Compound, Case, Functional, Remark, Result
SiI adsorbed on the (111) facet of CoSi₂ with Si as the terminating layer, -, rev-vdW-DF2, -, net Bader charge of the adsorbate 0.12 e; Δφ on adsorption at 1.12 nm² per adsorbate -0.03 eV; largest harmonic frequency of the adsorbed species 388 cm⁻¹
CNH adsorbed on Ni(111), -, rev-vdW-DF2, -, net Bader charge of the adsorbate -0.33 e; Δφ on adsorption at 0.85 nm² per adsorbate -0.35 eV; largest harmonic frequency of the adsorbed species 3454 cm⁻¹
cyclo[CCCHCHCHCH] adsorbed on RuSi(110) (CsCl structure) with mixed Ru/Si termination, -, rev-vdW-DF2, -, net Bader charge of the adsorbate -0.86 e; Δφ on adsorption at 0.97 nm² per adsorbate -0.62 eV; largest harmonic frequency of the adsorbed species 3095 cm⁻¹
adsorbed MoF₆ on bare Pt(111), "coverage 0.94 per nm², intact", r²SCAN+rVV10, -, net Bader charge of the adsorbate -0.37 e; work function shift upon adsorption 0.44 eV
NH₃ adsorbed at the bare (0001) face of β-Si₃N₄, "coverage 0.67 per nm², intact", r²SCAN+rVV10, "the surface is metastable, as it has a lower form", net Bader charge of the adsorbate -0.01 e; adsorption-induced vacuum level shift -0.64 eV
Ru(C2H5)Cp(CO)2 adsorbed on Ru(0001) precovered with 3.8 NH per nm², 1.59 nm² cell, rev-vdW-DF2, -, net Bader charge of the adsorbate -0.92 e; adsorbate-induced work function change -0.37 eV; largest harmonic frequency of the adsorbed species 3164 cm⁻¹
Si(OEt)4 adsorbed on a free monolayer of h-BN, "coverage 0.74 per nm², intact", r²SCAN+rVV10, -, net Bader charge of the adsorbate -0.02 e; adsorption-induced vacuum level shift -0.49 eV
COH adsorbed on Al/Ir-terminated IrAl(110), -, rev-vdW-DF2, -, net Bader charge of the adsorbate -0.29 e; Δφ on adsorption at 1.02 nm² per adsorbate -0.45 eV; largest harmonic frequency of the adsorbed species 3511 cm⁻¹
"SiH4 adsorbed on amorphous Si2N2O with 1.7 NH2, 3.4 OH and 3.4 NH per nm²", "coverage 0.85 per nm², intact", r²SCAN+rVV10, "one small patch, and a learned potential made the glass; the surface is metastable, as it has a lower form", net Bader charge of the adsorbate 0.01 e; adsorption-induced vacuum level shift 0.03 eV
adsorbed CH₄ on bare Ir(111), "coverage 0.98 per nm², intact", r²SCAN+rVV10, -, net Bader charge of the adsorbate -0.01 e; work function shift upon adsorption -0.13 eV
"BuSH adsorbed on Si(100)-(2×1), with one OH and one H on each dimer, and every OH on the same side of the row", "coverage 0.85 per nm², intact", r²SCAN+rVV10, -, net Bader charge of the adsorbate 0.05 e; adsorption-induced vacuum level shift 0.03 eV
MeNHNH2 adsorbed on α-cristobalite SiO2(101) with 4.9 single silanols per nm², "coverage 0.61 per nm², intact", r²SCAN+rVV10, -, net Bader charge of the adsorbate 0.12 e; adsorption-induced vacuum level shift -0.64 eV
adsorbed HfI₄ on bare Co(0001), "coverage 1.19 per nm², intact", r²SCAN+rVV10, -, net Bader charge of the adsorbate -0.22 e; work function shift upon adsorption -1.01 eV; absolute Hirshfeld spin moment of the adsorbate 0.37 μB
RhO(CH₂CHCH₂) on the (111) surface of rhodium, -, rev-vdW-DF2, -, net Bader charge of the adsorbate -0.42 e; Δφ on adsorption at 1.01 nm² per adsorbate -0.67 eV; largest harmonic frequency of the adsorbed species 3107 cm⁻¹
acac adsorbed on Sc/Si-terminated ScSi(010) (axes c < a < b), acac: acetylacetonate, rev-vdW-DF2, the program warned about an electronic state, net Bader charge of the adsorbate -1.31 e; Δφ on adsorption at 1.16 nm² per adsorbate 0.22 eV; largest harmonic frequency of the adsorbed species 3030 cm⁻¹
atomic I adsorbed on Ni-terminated δ-Ni2Si(100) (axes b < a < c) precovered with 6.7 I per nm², 1.05 nm² cell, rev-vdW-DF2, -, net Bader charge of the adsorbate -0.21 e; adsorbate-induced work function change -0.05 eV; largest harmonic frequency of the adsorbed species 119 cm⁻¹